Simulation summary

## Sr$_{2}$GaSbS$_{5}$ (Cmc2$_{1}$)
r²SCAN results
per-atom electron population of the occupied S(3p) states: 4.9
normalized first moment of the occupied S 3p projected density of states about the VBM: -2.45 eV

## Bi$_{3}$B$_{5}$O$_{12}$ (Pnma)
r2SCAN+rVV10 results
intralayer electron effective mass: 0.79 m0
electron density-of-states effective mass: 2.4 m0
N$_{C}$ (300 K): 9.2e+19 per cm³
spacing of the two lowest CBs: 0.00 eV
hole effective mass m$_{h}$*: 3.0 m0
hole eff. mass (in-plane): 3.1 m0

## Hf$_{3}$TiC$_{2}$Se$_{2}$ (P3m1)
r²SCAN results
elastic tensor component C$_{11}$: 310 GPa
elastic tensor component C$_{12}$: 87.2 GPa
elastic tensor component C$_{13}$: 95.1 GPa
elastic tensor component C$_{33}$: 328 GPa
elastic tensor component C$_{44}$: 135 GPa
elastic tensor component C$_{14}$: 4.4 GPa

## RbBiSeS (R3m)
r2SCAN+rVV10 results
Bader partial charge averaged over Rb sites: 0.79 e
Bader partial charge averaged over Bi sites: 1.29 e
Bader partial charge averaged over Se sites: -0.98 e
Bader partial charge averaged over S sites: -1.09 e

## Li$_{2}$ThSnBr$_{8}$ (P-1), Sn-119 Mossbauer data
r2SCAN+rVV10 results
isomeric shift of Sn referred to CaSnO$_{3}$ or SnO$_{2}$: 4.21 mm/s
quadrupole splitting (QS) at the Sn site: 0.72 mm/s
Sn-site V$_{zz}$: -7.98 ×10²¹ V/m²
asymmetry parameter η of the Sn EFG tensor: 0.75

## USn$_{2}$Se$_{4}$ (Pbam)
r2SCAN+rVV10 results
electron effective mass m*: 2.30 m0

## Mg8IrBi2 (C2/m)
r²SCAN results
optical absorption per unit volume of a small spherical particle in water between 400 and 700 nm: 12 μm²/μm³
optical absorption per unit volume of a small spherical particle in water between 700 and 1350 nm: 4.2 μm²/μm³

## NbTeI$_{3}$ (P2/c)
r2SCAN+rVV10 results
bulk-to-shear modulus ratio: 2.68
v$_{l}$: 2.10 km s⁻¹
v$_{t}$: 1.05 km s⁻¹
average speed of sound: 1.18 km s⁻¹
Debye temperature θ$_{D}$: 106 K
κ$_{L}$,min: 0.22 W m-1 K-1